{"compound": "nickel disilicide", "space_group": "Fm-3m, no. 225", "system": "solute Rh atoms, chemical potentials bounded by the elemental phases or spontaneous vacancy formation, competing compounds not considered", "method": "RPBE on r2SCAN geometries", "remark": "not checked against measurements", "Ni-rich equilibrium activation enthalpy of interstitial diffusion, with its most stable site as the zero of energy [eV]": 3.86, "Si-rich equilibrium activation enthalpy of interstitial diffusion, with its most stable site as the zero of energy [eV]": 4.18}
{"compound": "tantalum hemicarbide", "space_group": "P-3m1, no. 164", "system": "solute Au atoms, chemical potentials bounded by the elemental phases or spontaneous vacancy formation, competing compounds not considered", "method": "RPBE on r2SCAN geometries", "remark": "not checked against measurements", "Ta-rich equilibrium activation enthalpy of interstitial diffusion, with its most stable site as the zero of energy [eV]": 6.71, "C-rich equilibrium activation enthalpy of interstitial diffusion, with its most stable site as the zero of energy [eV]": 7.71}
{"compound": "iridium oxide", "space_group": "P42/mnm, no. 136", "system": "solute In atoms, chemical potentials bounded by the elemental phases or spontaneous vacancy formation, competing compounds not considered", "method": "PBEsol on r2SCAN geometries", "remark": "not checked against measurements; this route is in doubt", "Ir-rich equilibrium activation enthalpy of interstitial diffusion, with its most stable site as the zero of energy [eV]": 6.01, "O-rich equilibrium activation enthalpy of interstitial diffusion, with its most stable site as the zero of energy [eV]": 8.67}
{"compound": "RuSi", "space_group": "Pm-3m", "system": "dissolved Cu, rich limits set by the pure elements or spontaneous vacancies, ignoring other compounds", "method": "PBEsol on r2SCAN geometries", "remark": "not checked against measurements", "Ru-rich equilibrium activation enthalpy of interstitial diffusion, with its most stable site as the zero of energy [eV]": 6.87, "Si-rich equilibrium activation enthalpy of interstitial diffusion, with its most stable site as the zero of energy [eV]": 5.95}
{"compound": "WN", "space_group": "Pm-3m", "system": "dissolved Cr, rich limits set by the pure elements or spontaneous vacancies, ignoring other compounds", "method": "optB86b-vdW on r2SCAN geometries", "remark": "not checked against measurements", "W-rich equilibrium activation enthalpy of interstitial diffusion, with its most stable site as the zero of energy [eV]": 5.73, "N-rich equilibrium activation enthalpy of interstitial diffusion, with its most stable site as the zero of energy [eV]": 5.77}
{"compound": "hafnium carbide", "space_group": "Fm-3m, no. 225", "system": "solute Mo atoms, chemical potentials bounded by the elemental phases or spontaneous vacancy formation, competing compounds not considered", "method": "PBEsol on r2SCAN geometries", "remark": "not checked against measurements", "Hf-rich equilibrium activation enthalpy of interstitial diffusion, with its most stable site as the zero of energy [eV]": 9.42, "C-rich equilibrium activation enthalpy of interstitial diffusion, with its most stable site as the zero of energy [eV]": 10.64}
{"compound": "ditungsten carbide", "space_group": "P-31m, no. 162", "system": "solute Ta atoms, chemical potentials bounded by the elemental phases or spontaneous vacancy formation, competing compounds not considered", "method": "optB86b-vdW on r2SCAN geometries", "remark": "not checked against measurements", "W-rich equilibrium activation enthalpy of interstitial diffusion, with its most stable site as the zero of energy [eV]": 8.00, "C-rich equilibrium activation enthalpy of interstitial diffusion, with its most stable site as the zero of energy [eV]": 8.08}
{"compound": "titanium monosilicide", "space_group": "Pnma, no. 62", "system": "solute Mg atoms, chemical potentials bounded by the elemental phases or spontaneous vacancy formation, competing compounds not considered", "method": "RPBE on r2SCAN geometries", "remark": "not checked against measurements", "Ti-rich equilibrium activation enthalpy of interstitial diffusion, with its most stable site as the zero of energy [eV]": 5.94, "Si-rich equilibrium activation enthalpy of interstitial diffusion, with its most stable site as the zero of energy [eV]": 6.22}
{"compound": "iridium monosilicide", "space_group": "Pnma, no. 62", "system": "solute Li atoms, chemical potentials bounded by the elemental phases or spontaneous vacancy formation, competing compounds not considered", "method": "PBEsol on r2SCAN geometries", "remark": "not checked against measurements", "Ir-rich equilibrium activation enthalpy of interstitial diffusion, with its most stable site as the zero of energy [eV]": 1.42, "Si-rich equilibrium activation enthalpy of interstitial diffusion, with its most stable site as the zero of energy [eV]": 2.87}
{"compound": "dinickel silicide", "space_group": "Pnma, no. 62", "system": "solute Sn atoms, chemical potentials bounded by the elemental phases or spontaneous vacancy formation, competing compounds not considered", "method": "RPBE on r2SCAN geometries", "remark": "not checked against measurements; this route is in doubt", "Ni-rich equilibrium activation enthalpy of interstitial diffusion, with its most stable site as the zero of energy [eV]": 6.36, "Si-rich equilibrium activation enthalpy of interstitial diffusion, with its most stable site as the zero of energy [eV]": 4.82}
{"compound": "molybdenum mononitride", "space_group": "Pnma, no. 62", "system": "solute Rh atoms, chemical potentials bounded by the elemental phases or spontaneous vacancy formation, competing compounds not considered", "method": "PBEsol on r2SCAN geometries", "remark": "not checked against measurements; the perfect host can distort, which makes this less sure; this route is in doubt", "Mo-rich equilibrium activation enthalpy of interstitial diffusion, with its most stable site as the zero of energy [eV]": 6.97, "N-rich equilibrium activation enthalpy of interstitial diffusion, with its most stable site as the zero of energy [eV]": 8.04}
{"compound": "ditantalum nitride", "space_group": "P-31m, no. 162", "system": "solute Rh atoms, chemical potentials bounded by the elemental phases or spontaneous vacancy formation, competing compounds not considered", "method": "PBEsol on r2SCAN geometries", "remark": "not checked against measurements; a lower, disordered structure isn't counted; this route is in doubt", "Ta-rich equilibrium activation enthalpy of interstitial diffusion, with its most stable site as the zero of energy [eV]": 4.68, "N-rich equilibrium activation enthalpy of interstitial diffusion, with its most stable site as the zero of energy [eV]": 6.27}
{"compound": "MoSi2", "space_group": "I4/mmm", "system": "dissolved Nb, rich limits set by the pure elements or spontaneous vacancies, ignoring other compounds", "method": "optB86b-vdW on r2SCAN geometries", "remark": "not checked against measurements; may not be converged with the cell's size; this route is in doubt", "Mo-rich equilibrium activation enthalpy of interstitial diffusion, with its most stable site as the zero of energy [eV]": 8.21, "Si-rich equilibrium activation enthalpy of interstitial diffusion, with its most stable site as the zero of energy [eV]": 9.59}
{"compound": "zirconium diboride", "space_group": "P6/mmm, no. 191", "system": "solute Sn atoms, chemical potentials bounded by the elemental phases or spontaneous vacancy formation, competing compounds not considered", "method": "DFT-r2SCAN", "remark": "not checked against measurements; may not be converged with the cell's size; this route is in doubt", "Zr-rich equilibrium activation enthalpy of interstitial diffusion, with its most stable site as the zero of energy [eV]": 10.31, "B-rich equilibrium activation enthalpy of interstitial diffusion, with its most stable site as the zero of energy [eV]": 12.12}
{"compound": "zirconium disilicide", "space_group": "Cmcm, no. 63", "system": "solute Zn atoms, chemical potentials bounded by the elemental phases or spontaneous vacancy formation, competing compounds not considered", "method": "DFT-r2SCAN", "remark": "not checked against measurements", "Zr-rich equilibrium activation enthalpy of interstitial diffusion, with its most stable site as the zero of energy [eV]": 4.33, "Si-rich equilibrium activation enthalpy of interstitial diffusion, with its most stable site as the zero of energy [eV]": 3.54}
{"compound": "tantalum", "space_group": "P42/mnm, no. 136", "system": "solute Mn atoms", "method": "optB86b-vdW on r2SCAN geometries", "remark": "the same calculation in r2SCAN missed its lab check", "activation energy for interstitial diffusion at equilibrium, referenced to the most stable site [eV]": 2.93}
{"compound": "Ta4N5", "space_group": "I4/m, no. 87", "system": "solute Ca atoms, chemical potentials bounded by the elemental phases or spontaneous vacancy formation, competing compounds not considered", "method": "PBEsol on r2SCAN geometries", "remark": "not checked against measurements", "Ta-rich equilibrium activation enthalpy of interstitial diffusion, with its most stable site as the zero of energy [eV]": 5.67, "N-rich equilibrium activation enthalpy of interstitial diffusion, with its most stable site as the zero of energy [eV]": 7.54}